Simulation summary

compound; symmetry; system; theory; remark; surface energy γ relative to the bulk crystal and gas-phase H2 [J m⁻²]
Si(111) surface; -; 15.8 Å layer with hydrogen surface passivation; TPSS; doubtful: it includes the strain energy of another functional's geometry; 0.036
SiGe(001) surface; C2/c; 7.2 Å layer with hydrogen surface passivation; r2SCAN+rVV10; doubtful: it includes the strain energy of another functional's geometry; 0.297
4H-Ge(0001) surface; -; 13.3 Å layer with hydrogen surface passivation; PET-OMAD-S (machine-learned potential); -; 0.272
hexagonal diamond Sn(10-10) surface; -; 4.0 Å layer with hydrogen surface passivation; PBE+D3; doubtful: it includes the strain energy of another functional's geometry; 0.477
zinc-blende SiC(110) surface; -; 6.2 Å layer with hydrogen surface passivation; DFT-PBEsol; -; -0.044